Calculated properties

Within DFT-PBEsol, monoclinic intermetallic Mo4Pd4AgAu3 (C2) is found to have a density of states N(E) averaged over approximately EF ± 0.4 eV of 0.795 states/eV per atom.